Nb₂SeS₂ (No. 11) by r2SCAN+rVV10 → formation energy per atom -1.18 eV/atom
AgSc(TeO₃)₂(101̄2) surface (No. 164) by r2SCAN meta-GGA → E_vac − E_VBM 5.78 eV